First-principles data

1. amorphous InGaZnO4, O atom (bonded to 2 In and 2 Zn at 1.96 to 2.25 Å), defect-free, quenched sample 8: r²SCAN with semicore states (remark: such values missed their lab check; a learned potential made the glass) ¹⁷O quadrupolar coupling constant C_Q 1.31 MHz